First-principles data

Compound, Symmetry, Case, Functional, Remark, Result
zirconium oxide, "P42/nmc, No. 137", K-for-Zr substitution, r2SCAN with HSE06 band edges, the host's gap may be too narrow; the carriers probably lie mostly on the host's atoms, (3-/-) defect level above the top of the valence band 1.71 eV; (3-/-) defect level below the bottom of the conduction band 4.00 eV
bare InP (001) slab with a mixed-dimer 2×4 reconstruction, -, "reaction H2O(g) → OH* + H* (dissociative adsorption; OH goes to the In atom and H to the P atom) at the two atoms of one dimer (bare In and bare P), 2.77 nm² surface cell", rev-vdW-DF2//r2SCAN+rVV10, not checked against measurements, E_ads before reaction (negative = bound) -0.51 eV; product energy referenced to the separated reactants -0.34 eV